First-principles data

amorphous indium gallium zinc oxide with an atomic ratio of In:Ga:Zn = 1:2:1, O atom (bonded to 1 In and 2 Ga at 1.82 to 2.10 Å) (the 2nd highest in coupling of 3 such), defect-free, quenched sample 5; HSE06 on r²SCAN geometries (remark: such values missed their lab check; a learned potential made the glass); quadrupole coupling C_Q of ¹⁷O: 5.71 MHz
MgO in Fm-3m, Zr_Mg, charge +1, 1 unpaired electron; DFT-PBEsol; distance from Zr to O (the 2 nearest O): 2.10 Å; distance from Zr to O (the 3rd to 6th nearest O): 2.18 Å
the aqueous cleavage of the Si-C bond of Si(CH3)(OH)2-CH3 (a cluster model of a low-k organosilicate) by water, 3 further explicit waters, in pure water, dissociative path; ωB97M-V/SMD//B3LYP-D4 (remark: this method missed its lab check); Gibbs energy barrier at 25 °C (largest rise from the reactants or any minimum reached first): 202.9 kJ/mol; log10 of the Eyring rate per bond in s⁻¹ (25 °C, in pure water): -22.7
ZrHfO4 in Pc, Ti_Hf–Y_Hf pair, polar orthorhombic phase, Hf and Zr in alternate (001) planes, charge -1; DFT (r2SCAN) (remark: such values missed their lab check); initial-state O 1s binding-energy shift from the perfect crystal (mean over 2 atoms 3.0 Å from the defect's centre): -0.32 eV; initial-state O 1s binding-energy shift from the perfect crystal (one atom 3.2 Å from the defect's centre): -0.05 eV; initial-state O 1s binding-energy shift from the perfect crystal (one atom 3.7 Å from the defect's centre): -0.06 eV; initial-state O 1s binding-energy shift from the perfect crystal (one atom 3.8 Å from the defect's centre): -0.08 eV; initial-state O 1s binding-energy shift from the perfect crystal (one atom 3.9 Å from the defect's centre, the lower in value of 2 sorts there): -0.36 eV; initial-state O 1s binding-energy shift from the perfect crystal (one atom 3.9 Å from the defect's centre, the higher in value of 2 sorts there): -0.17 eV
a free-standing (001) film of 6 cation layers cut from monoclinic (P21/c) HfO2, 2×1 cell, bare, doped with 2 Nd for Hf and 1 O vacancy per 53 Å² cell, dopants in the middle layers; LDA on r²SCAN+rVV10 geometries (remark: not checked against measurements; the doped film is only metastable); solution energy (taking up hexagonal Nd2O3 and giving off monoclinic HfO2): 0.892 eV per Nd; magnitude of the change on doping in the vacuum-level step: 0.53 eV
SiH(CH3)3 + SiF2 → CH3SiH(CH3)SiF2CH3 (insertion, gas phase); transition-state theory with Eckart tunneling on PBE0-D3(BJ)//ωB97X-D3(BJ) (remark: the same calculation in ωB97M-V missed its lab check on rates; may be far slower at low pressure); log10 of the rate constant in cm³ molecule⁻¹ s⁻¹ (100 °C, high-pressure limit): -30.1; log10 of the rate constant in cm³ molecule⁻¹ s⁻¹ (200 °C, high-pressure limit): -26.8; log10 of the rate constant in cm³ molecule⁻¹ s⁻¹ (300 °C, high-pressure limit): -24.7; log10 of the rate constant in cm³ molecule⁻¹ s⁻¹ (400 °C, high-pressure limit): -23.2
θ-Al2O3, Ga_Al–Si_Al pair, charge 0, spin 1/2, on the Al site with 4 O at a mean 1.77 Å and the Al site with 4 O at a mean 1.77 Å, about C1 symmetry, nucleus: O with 1 Si at 1.68 Å and 2 Al at 1.90 to 1.95 Å, 1.68 Å from the atom with the most spin; DD-PBE0 on HSE06 geometries (remark: this charge is never the stable one; the sign means little, as η is near 1); quadrupole coupling eQVzz/h of ¹⁷O: 3.91 MHz
monoclinic ZrO2 in P21/c, Ru on Zr's site, charge +1, spin 3/2, about C1 symmetry; DD-PBE0 on HSE06 geometries; net spin on all the O atoms: 0.84 electrons; net spin on all the Ru atoms: 2.12 electrons; net spin on all the Zr atoms: 0.04 electrons
Al(N(CH3)2)2(iPr-amd) adsorbed on Al-terminated Ni2Al3(10-11), iPr-amd: N,N'-diisopropylacetamidinate; rev-vdW-DF2 (remark: this method missed its lab check); adsorption energy (negative if bound): -2.52 eV; formation energy (against Al(s), CH4(g), NH3(g) and H2(g)): 6.26 eV
adsorbate-free Ir (111) facet, Ir atom (bonded to 6 O) of intact adsorbed Ir(acac)3, coverage 0.63 per nm²; RPBE ΔSCF on r²SCAN+rVV10 geometries (remark: not checked against measurements; less sure for a transition metal in a compound); core-level Ir 4f7/2 binding-energy shift (relative to Ir bonded to 6 O in gaseous Ir(acac)3, after adding the adsorbate-free surface's work function): -0.09 eV
substitutional nitrogen (N_O) near the interface in an amorphous HfO2-on-InGaZn4O7 stack, both layers amorphous, 0.7 Å into the amorphous HfO2 from interface 2, at a site bonded to 3 Hf; hybrid DFT (HSE06) (remark: one site in one model; the defect moves or rebonds away from this site; its depth differs with its charge); net spin moment (charge state +4): 1 μB; length of the N atom's shortest bond, to O (charge state +4): 1.316 Å; intrinsic atomic orbital (IAO) charge of the N atom (charge state +4): 0.08 e; largest Hirshfeld spin of one atom, on N (charge state +4): 0.49 μB
adsorbate-free Ta (110) facet, C atom (bonded to 3 H and Si; one of 2 alike) of intact adsorbed SiMe2(NMe2)2, coverage 0.81 per nm²; RPBE ΔSCF on r²SCAN+rVV10 geometries (remark: its lab check passed, but had no case like this; at best metastable, as a reacted form is lower); core-level C 1s binding energy (from the Fermi level, calibrated to one measured line): 284.67 eV